DFT results

formula & space group & system & functional & result \\
\hline
Rh3CuAl4 & P4/mmm & (103) surface & DFT-r2SCAN & surface energy 1.94 J/m2 \\
Zn2InN & P3 & - & DFT-r2SCAN & energy of formation 0.01 eV/atom \\